{"compound": "Na2CuCrF7", "space_group": "Pnma", "system": "(110) face, top layer half a plane of F, then F, F, 2 F, 2 F, Na4Cu2Cr2, 2 F, 2 F, F, F, 2 F and F, from the bulk band edges", "method": "r2SCAN+U", "ionization energy [eV]": 6.64}
{"compound": "LaNi2Si2", "space_group": "I4/mmm", "system": "(001) face, top layer half a plane of La, then Si", "method": "DFT (r2SCAN)", "workfunction [eV]": 2.19}
{"compound": "α-quartz SiO2", "system": "vacancy-H pair (V_Si–H_i)", "method": "hybrid DFT (HSE06)", "remark": "v_Si–H_i(-1) may not be converged", "(0/-) defect level above the top of the valence band [eV]": 3.39, "(0/-) defect level below the bottom of the conduction band [eV]": 4.39, "(-/2-) defect level above the top of the valence band [eV]": 4.41, "(-/2-) defect level below the bottom of the conduction band [eV]": 3.37}
{"compound": "GeSeS", "space_group": "P21/c", "system": "Dy on Ge's site, in the growth that favours it most", "method": "r2SCAN+rVV10 with HSE06 band edges", "formation energy with the Fermi level at midgap [eV]": 1.99}